First-principles data

Crystal, System, Method, Remark, "Maximum energy along the proposed reaction path, relative to the gas-phase reactant [eV]"
reaction AlH3(N(CH3)3)* → AlH3* + N(CH3)3* on Al-terminated γ-TiAl(110) precovered with 6.6 I per nm², lateral cell area: 1.37 nm², optB88-vdW//rev-vdW-DF2, "the same calculation in rev-vdW-DF2 missed its lab check on clean surfaces' barriers; the surface itself rearranges; the layer rearranges into a higher form than its reference, and a lower one may exist; may include a further rebuilding of the surface; any barrier to entering the layer is left out; no saddle, and the path may rise further", 0.21
reaction AlH(CH3)2* → AlH(CH3)* + CH3* on Al-terminated RuAl(100) precovered with 3.1 (Cp) per nm², lateral cell area: 1.61 nm², RPBE//rev-vdW-DF2, "any barrier to entering the layer is left out; no saddle, and the path may rise further", 0.84